SrSbF₅ in #57 by GW (G0W0@r2SCAN) -> calculated energy band gap 8.09 eV
aluminate sodalite Al₆Sr₄O₁₂S by GW (G0W0@r2SCAN) -> calculated energy band gap 5.72 eV